Relaxed structures from a DFT study of Al on Si's site at the C core of the 90° Shockley partial in SiC (F-43m)

They can include metastable forms and reference structures, such as a clean host or a free molecule. Learned potentials proposed many of the starting structures, and made any amorphous part.

The defect in the dipole's cell (AlC288Si287, net moment 1 μB), relaxed in r2SCAN:
576
Lattice="15.0888 -15.1411 0.0158 16.9147 15.1411 -0.0209 0 0 12.3218" pbc="T T T"
Si 17.456 -12.283 0.013
C 12.054 -10.414 0.013
Si 13.834 -9.781 0.012
C 8.441 -7.875 0.015
C 13.824 -7.882 0.008
Si 15.607 -7.255 0.007
C 15.644 -5.364 0.006
C 20.925 -5.384 0.004
Si 22.698 -4.788 0.02
Si 6.602 -4.699 0.012
Si 12.09 -4.717 0.003
Si 17.432 -4.735 0.003
C 22.743 -2.909 0.018
C 27.849 -2.924 0.002
C 6.528 -2.804 0.007
C 12.191 -2.822 0.002
C 17.536 -2.846 -0.001
Si 2.879 -2.2 0.01
Si 14.032 -2.199 0.003
C 2.633 -0.31 0.025
C 14.286 -0.314 0.004
Si 0.817 0.323 -0.001
Si 6.048 0.367 0.024
C 16.274 2.211 -0.003
C 27.267 2.162 0.004
Si 18.08 2.842 -0.007
Si 29.04 2.824 -0.001
Si 12.824 2.901 -0.001
C 18.152 4.732 -0.001
C 23.549 4.683 0.027
C 12.865 4.764 0.004
Si 25.351 5.335 0.004
Si 14.63 5.38 0.001
Si 19.951 5.352 0.004
C 9.34 7.242 -0.004
C 14.636 7.254 0.004
C 19.967 7.252 0.002
Si 11.105 7.856 0.017
Si 16.402 7.887 -0.002
Si 21.757 7.884 0.007
C 11.082 9.714 0.043
C 16.367 9.771 -0.007
C 21.733 9.789 -0.003
Si 12.83 10.357 0.002
Si 18.129 10.407 -0.008
C 18.038 12.296 -0.017
Si 14.469 12.906 -0.014
Si 10.922 0.503 0.125
Si 23.549 2.752 0.065
Si 24.51 -2.328 0.157
C 25.019 -0.516 0.561
C 26.521 -0.516 1.24
Si 8.801 0.512 1.181
C 20.032 -10.367 1.532
Si 16.504 -9.772 1.549
C 11.131 -7.881 1.548
C 16.492 -7.885 1.546
C 21.776 -7.883 1.538
Si 12.93 -7.254 1.55
Si 18.261 -7.251 1.544
Si 23.547 -7.29 1.549
C 12.966 -5.35 1.549
C 18.292 -5.37 1.543
C 7.55 -5.296 1.548
Si 20.067 -4.753 1.544
Si 9.367 -4.665 1.511
Si 14.772 -4.73 1.547
C 20.147 -2.87 1.538
C 14.877 -2.836 1.548
C 9.408 -2.731 1.454
Si 26.954 -2.31 1.541
Si 11.332 -2.157 1.528
Si 16.696 -2.205 1.539
C 22.166 -0.383 1.488
C 16.931 -0.318 1.525
Si 18.761 0.31 1.497
Si 30.181 0.302 1.526
C 3.263 2.228 1.535
C 13.643 2.221 1.54
C 18.958 2.198 1.526
C 8.448 2.32 1.47
Si 20.798 2.802 1.532
Si 4.98 2.907 1.517
Si 15.425 2.852 1.539
Si 10.201 2.952 1.528
C 15.494 4.737 1.54
C 20.846 4.708 1.541
C 26.239 4.684 1.532
C 10.219 4.796 1.538
Si 6.696 5.405 1.509
Si 11.99 5.385 1.543
Si 17.276 5.368 1.539
C 17.291 7.257 1.539
C 22.668 7.252 1.549
Si 13.749 7.877 1.546
Si 19.072 7.889 1.54
C 13.716 9.75 1.546
C 19.043 9.785 1.535
Si 15.465 10.395 1.533
Si 20.821 10.427 1.535
C 15.38 12.272 1.519
Si 17.113 12.929 1.521
C 16.913 14.82 1.508
C 13.052 -12.938 1.551
Si 14.807 -12.299 1.554
C 14.74 -10.406 1.55
Si 11.13 -9.803 1.556
Si 7.545 -7.233 1.559
C 23.541 -5.447 1.556
Si 25.292 -4.833 1.621
C 3.829 -2.815 1.556
Si 21.925 -2.272 1.55
Si 5.61 -2.151 1.568
C 5.339 -0.261 1.612
C 11.737 -0.297 1.588
Si 3.476 0.345 1.563
Si 13.495 0.334 1.556
Si 26.279 2.736 1.566
Si 22.657 5.324 1.567
C 11.989 7.244 1.554
C 25.255 -2.997 1.705
C 24.386 2.106 1.653
Si 23.93 0.226 1.856
C 9.089 -0.277 2.912
Al 27.4 0.265 2.935
Si 8.595 -2.112 3.028
C 29.373 -0.365 3.024
Si 21.342 0.267 3.016
Si 7.579 2.954 3.018
C 7.581 4.803 3.045
C 15.717 -12.928 3.091
Si 17.46 -12.285 3.093
C 12.06 -10.407 3.091
C 17.397 -10.402 3.088
Si 13.834 -9.779 3.089
Si 19.148 -9.759 3.082
C 8.442 -7.878 3.097
C 13.827 -7.881 3.088
C 19.133 -7.888 3.083
Si 15.609 -7.255 3.086
Si 20.896 -7.271 3.08
Si 10.237 -7.232 3.086
C 15.647 -5.364 3.085
C 20.904 -5.416 3.084
C 10.257 -5.3 3.073
Si 22.672 -4.843 3.089
Si 12.081 -4.705 3.088
Si 17.433 -4.735 3.083
Si 6.653 -4.644 3.094
C 22.676 -3.019 3.086
C 27.851 -2.889 3.095
C 12.162 -2.803 3.096
C 17.534 -2.847 3.079
C 6.648 -2.67 3.092
Si 2.869 -2.202 3.089
Si 14.023 -2.193 3.09
Si 19.326 -2.223 3.076
C 2.635 -0.309 3.089
C 14.287 -0.308 3.107
C 19.542 -0.336 3.055
Si 0.823 0.32 3.073
Si 16.102 0.325 3.082
Si 10.865 0.354 3.097
C 11.014 2.24 3.062
C 16.281 2.211 3.076
C 21.657 2.156 3.095
C 5.827 2.348 3.069
C 27.234 2.253 3.073
Si 18.087 2.84 3.071
Si 29.013 2.823 3.065
Si 12.791 2.86 3.076
C 12.846 4.736 3.082
C 18.158 4.734 3.077
C 23.547 4.68 3.128
Si 25.355 5.329 3.088
Si 9.344 5.405 3.074
Si 14.619 5.366 3.08
Si 19.958 5.356 3.081
C 14.629 7.245 3.083
C 9.339 7.254 3.081
C 19.977 7.263 3.079
Si 11.11 7.854 3.099
Si 16.397 7.883 3.079
Si 21.773 7.901 3.085
C 11.092 9.702 3.125
C 16.363 9.768 3.075
C 21.764 9.828 3.076
Si 12.828 10.375 3.089
Si 18.125 10.405 3.073
C 18.031 12.294 3.065
Si 14.48 12.923 3.056
Si 6.003 0.503 3.202
Si 23.541 2.749 3.186
Si 24.362 -2.345 3.263
C 23.848 -0.513 3.73
Si 8.117 0.517 4.268
C 22.305 -0.502 4.401
C 13.04 -12.94 4.624
Si 14.802 -12.303 4.629
C 14.737 -10.409 4.63
C 20.032 -10.364 4.631
Si 11.149 -9.78 4.63
Si 16.502 -9.774 4.628
C 11.141 -7.868 4.626
C 16.49 -7.887 4.627
C 21.779 -7.88 4.621
Si 18.259 -7.254 4.623
Si 23.548 -7.279 4.636
Si 7.544 -7.234 4.638
Si 12.935 -7.248 4.626
C 18.288 -5.376 4.624
C 23.545 -5.429 4.642
C 7.55 -5.3 4.634
C 12.972 -5.349 4.623
Si 20.062 -4.765 4.622
Si 9.364 -4.667 4.626
Si 14.775 -4.73 4.624
C 20.135 -2.893 4.619
C 3.813 -2.831 4.624
C 14.882 -2.84 4.624
C 9.402 -2.733 4.624
Si 21.91 -2.327 4.608
Si 26.959 -2.25 4.633
Si 5.58 -2.154 4.629
Si 16.697 -2.205 4.62
C 26.719 -0.403 4.606
C 16.931 -0.319 4.619
Si 3.422 0.34 4.644
Si 13.439 0.343 4.645
Si 18.74 0.315 4.6
Si 30.162 0.299 4.564
C 3.258 2.229 4.622
C 13.633 2.222 4.62
C 18.945 2.204 4.615
C 8.438 2.321 4.554
Si 15.423 2.849 4.615
Si 20.777 2.817 4.618
Si 26.347 2.817 4.627
Si 4.978 2.912 4.622
Si 10.195 2.909 4.598
C 15.492 4.735 4.619
C 20.839 4.719 4.626
C 26.274 4.729 4.632
C 10.215 4.769 4.609
Si 22.65 5.337 4.648
Si 6.699 5.405 4.595
Si 11.985 5.376 4.624
Si 17.276 5.365 4.617
C 11.987 7.237 4.636
C 17.29 7.254 4.619
C 22.665 7.258 4.63
Si 13.748 7.873 4.624
Si 19.071 7.885 4.619
C 13.717 9.744 4.623
C 19.04 9.779 4.613
Si 15.465 10.397 4.616
Si 20.817 10.418 4.614
C 15.378 12.277 4.606
Si 17.113 12.931 4.605
C 16.912 14.822 4.596
Si 25.303 -4.821 4.68
C 25.279 -2.977 4.736
Si 11.295 -2.158 4.652
C 5.184 -0.285 4.68
C 11.573 -0.27 4.693
C 24.561 2.141 4.742
Si 25.007 0.248 4.958
C 7.826 -0.286 5.981
Si 21.514 0.259 6.042
Si 8.322 -2.146 6.101
C 19.628 -0.339 6.099
C 29.369 -0.341 6.131
Si 27.562 0.255 6.08
C 21.688 2.158 6.135
C 5.875 2.257 6.147
Si 7.586 2.94 6.106
C 7.579 4.791 6.13
Si 9.345 5.392 6.148
C 18.038 12.296 6.148
Si 14.472 12.908 6.141
C 15.713 -12.926 6.173
Si 17.457 -12.283 6.173
C 12.055 -10.414 6.173
C 17.397 -10.397 6.17
Si 13.834 -9.78 6.171
Si 19.147 -9.741 6.164
C 8.441 -7.874 6.181
C 13.824 -7.882 6.169
C 19.139 -7.87 6.164
Si 15.608 -7.255 6.167
Si 20.907 -7.252 6.162
Si 10.241 -7.241 6.166
C 15.645 -5.363 6.166
C 20.928 -5.381 6.166
C 10.272 -5.325 6.154
Si 22.703 -4.783 6.18
Si 6.601 -4.699 6.173
Si 12.09 -4.717 6.164
Si 17.433 -4.734 6.163
C 22.753 -2.901 6.182
C 27.848 -2.919 6.168
C 6.528 -2.804 6.168
C 12.191 -2.822 6.163
C 17.536 -2.845 6.16
Si 2.878 -2.2 6.173
Si 14.032 -2.199 6.164
Si 19.337 -2.221 6.15
C 2.634 -0.31 6.193
C 14.285 -0.314 6.165
Si 0.818 0.322 6.166
Si 16.091 0.324 6.151
Si 6.048 0.367 6.184
C 16.274 2.211 6.157
C 27.268 2.161 6.169
C 11.066 2.344 6.154
Si 18.08 2.842 6.153
Si 23.55 2.753 6.222
Si 29.041 2.823 6.153
Si 12.824 2.902 6.159
C 18.152 4.733 6.16
C 23.548 4.684 6.19
C 12.865 4.764 6.164
Si 25.351 5.335 6.167
Si 14.63 5.38 6.161
Si 19.951 5.353 6.164
C 9.341 7.242 6.157
C 14.636 7.255 6.164
C 19.967 7.252 6.162
Si 11.106 7.856 6.178
Si 16.402 7.888 6.16
Si 21.757 7.884 6.167
C 11.083 9.714 6.205
C 16.367 9.771 6.157
C 21.733 9.789 6.158
Si 12.829 10.36 6.164
Si 18.129 10.407 6.154
Si 24.527 -2.32 6.328
Si 10.921 0.503 6.287
C 25.048 -0.501 6.785
Si 8.801 0.512 7.341
C 26.586 -0.49 7.493
C 9.408 -2.731 7.616
C 22.162 -0.381 7.645
C 8.448 2.32 7.63
C 13.056 -12.936 7.71
Si 14.813 -12.297 7.712
C 14.74 -10.406 7.711
C 20.033 -10.367 7.693
Si 11.13 -9.807 7.713
Si 16.504 -9.771 7.709
C 11.13 -7.885 7.709
C 16.492 -7.885 7.707
C 21.777 -7.882 7.699
Si 12.929 -7.256 7.71
Si 18.262 -7.25 7.705
Si 23.548 -7.29 7.71
Si 7.544 -7.232 7.721
C 12.966 -5.352 7.709
C 18.292 -5.369 7.704
C 23.543 -5.446 7.717
C 7.55 -5.296 7.71
Si 20.068 -4.752 7.705
Si 9.367 -4.665 7.672
Si 14.772 -4.731 7.707
C 20.147 -2.869 7.698
C 3.829 -2.815 7.718
C 14.876 -2.837 7.708
Si 21.924 -2.271 7.71
Si 26.967 -2.325 7.714
Si 5.611 -2.151 7.73
Si 11.332 -2.157 7.689
Si 16.696 -2.205 7.699
C 11.737 -0.297 7.749
C 16.931 -0.319 7.685
Si 3.478 0.346 7.726
Si 13.495 0.334 7.717
Si 18.76 0.311 7.656
Si 30.174 0.31 7.672
C 3.264 2.229 7.696
C 13.643 2.221 7.7
C 18.957 2.198 7.687
Si 26.272 2.725 7.709
Si 20.796 2.802 7.692
Si 4.981 2.908 7.678
Si 15.425 2.852 7.699
Si 10.201 2.951 7.688
C 15.494 4.737 7.701
C 20.845 4.708 7.702
C 26.243 4.67 7.702
C 10.219 4.796 7.699
Si 22.655 5.326 7.727
Si 6.697 5.406 7.67
Si 11.99 5.384 7.704
Si 17.276 5.368 7.7
C 11.989 7.243 7.715
C 17.291 7.257 7.701
C 22.667 7.253 7.71
Si 13.749 7.876 7.706
Si 19.072 7.889 7.701
C 13.716 9.748 7.707
C 19.043 9.785 7.697
Si 15.464 10.396 7.696
Si 20.822 10.427 7.697
C 15.375 12.279 7.685
Si 17.111 12.928 7.685
C 16.899 14.82 7.681
Si 25.295 -4.837 7.782
C 5.341 -0.261 7.774
C 24.381 2.109 7.817
C 25.265 -2.998 7.872
Si 23.913 0.231 8.033
C 9.087 -0.276 9.073
Si 27.395 0.264 9.119
C 17.396 -10.402 9.249
Si 19.148 -9.758 9.243
C 13.824 -7.887 9.248
C 19.133 -7.888 9.244
Si 15.607 -7.257 9.247
Si 20.896 -7.272 9.241
Si 10.236 -7.234 9.247
C 15.645 -5.366 9.246
C 20.904 -5.417 9.244
C 10.257 -5.302 9.234
Si 22.671 -4.844 9.25
Si 12.08 -4.707 9.249
Si 17.431 -4.736 9.243
C 22.674 -3.02 9.246
C 17.532 -2.848 9.24
Si 19.324 -2.224 9.236
Si 8.595 -2.112 9.189
C 19.54 -0.336 9.215
C 29.282 -0.337 9.174
Si 0.821 0.323 9.235
Si 16.102 0.324 9.243
Si 21.338 0.267 9.177
C 11.013 2.24 9.223
C 16.281 2.211 9.237
C 27.244 2.166 9.225
C 5.828 2.348 9.229
Si 18.087 2.84 9.232
Si 29.032 2.816 9.223
Si 12.791 2.859 9.237
Si 7.58 2.954 9.179
C 12.846 4.736 9.243
C 18.158 4.733 9.237
C 7.581 4.802 9.205
Si 25.353 5.326 9.248
Si 9.344 5.404 9.234
Si 14.62 5.365 9.241
Si 19.957 5.355 9.242
C 14.63 7.243 9.244
C 9.339 7.253 9.242
C 19.977 7.262 9.24
Si 16.397 7.882 9.24
Si 21.772 7.901 9.246
C 16.362 9.768 9.237
C 21.764 9.828 9.237
Si 18.125 10.405 9.234
C 18.031 12.294 9.226
Si 14.466 12.917 9.217
C 15.718 -12.927 9.252
Si 17.463 -12.284 9.254
C 12.051 -10.422 9.251
Si 13.832 -9.784 9.25
C 8.441 -7.882 9.258
Si 6.652 -4.643 9.255
C 27.85 -2.904 9.262
C 12.161 -2.804 9.257
C 6.649 -2.67 9.253
Si 2.869 -2.202 9.25
Si 14.022 -2.194 9.25
C 2.633 -0.309 9.25
C 14.287 -0.309 9.268
Si 10.865 0.354 9.258
C 21.655 2.156 9.255
Si 23.535 2.757 9.345
C 23.545 4.683 9.289
Si 11.109 7.85 9.261
C 11.092 9.698 9.287
Si 12.829 10.361 9.253
Si 24.358 -2.346 9.42
Si 6.003 0.503 9.361
C 23.834 -0.513 9.878
Si 8.119 0.517 10.431
C 22.299 -0.504 10.563
C 26.728 -0.378 10.694
Si 30.145 0.306 10.739
C 8.438 2.321 10.716
C 16.893 14.822 10.747
C 13.04 -12.939 10.786
Si 14.806 -12.302 10.791
C 14.735 -10.41 10.791
C 20.032 -10.364 10.792
Si 11.149 -9.785 10.793
Si 16.501 -9.775 10.79
C 11.14 -7.872 10.786
C 16.489 -7.888 10.788
C 21.779 -7.88 10.782
Si 12.934 -7.251 10.788
Si 18.258 -7.255 10.784
Si 23.548 -7.28 10.797
Si 7.543 -7.233 10.798
C 12.971 -5.351 10.784
C 18.286 -5.377 10.784
C 23.544 -5.429 10.803
C 7.55 -5.3 10.794
Si 20.06 -4.767 10.783
Si 25.303 -4.824 10.84
Si 9.364 -4.668 10.786
Si 14.775 -4.731 10.785
C 20.131 -2.894 10.779
C 3.814 -2.832 10.784
C 14.882 -2.841 10.785
C 9.402 -2.734 10.784
Si 21.905 -2.331 10.768
Si 26.96 -2.268 10.792
Si 5.582 -2.154 10.789
Si 11.294 -2.158 10.813
Si 16.697 -2.206 10.781
C 5.187 -0.285 10.84
C 16.931 -0.319 10.78
Si 3.425 0.341 10.802
Si 13.439 0.342 10.806
Si 18.739 0.314 10.762
C 3.259 2.23 10.783
C 13.633 2.222 10.781
C 18.945 2.204 10.776
Si 15.423 2.849 10.777
Si 20.776 2.817 10.781
Si 26.34 2.805 10.801
Si 4.979 2.913 10.784
Si 10.196 2.909 10.759
C 15.492 4.734 10.781
C 20.838 4.719 10.787
C 26.278 4.714 10.783
C 10.215 4.769 10.77
Si 22.648 5.338 10.81
Si 6.699 5.404 10.756
Si 11.985 5.374 10.786
Si 17.276 5.364 10.778
C 11.988 7.235 10.797
C 17.29 7.253 10.779
C 22.664 7.259 10.791
Si 13.749 7.869 10.785
Si 19.071 7.884 10.78
C 13.718 9.738 10.785
C 19.04 9.778 10.774
Si 15.463 10.396 10.775
Si 20.817 10.418 10.775
C 15.373 12.285 10.763
Si 17.111 12.93 10.764
C 25.277 -2.976 10.893
C 11.573 -0.27 10.854
C 24.555 2.141 10.897
Si 24.977 0.251 11.097
C 7.826 -0.286 12.143
Si 21.514 0.257 12.208
Si 27.546 0.258 12.244
C 15.712 -12.926 12.332
C 17.397 -10.398 12.33
Si 19.147 -9.742 12.325
C 19.137 -7.871 12.325
Si 20.906 -7.254 12.323
Si 10.241 -7.242 12.327
C 10.272 -5.326 12.314
Si 19.337 -2.222 12.312
Si 8.322 -2.146 12.262
C 19.628 -0.34 12.261
C 29.356 -0.342 12.296
Si 16.091 0.324 12.313
C 21.689 2.156 12.297
C 5.875 2.257 12.308
C 11.065 2.344 12.315
Si 7.586 2.94 12.268
C 7.579 4.791 12.291
Si 9.345 5.392 12.309
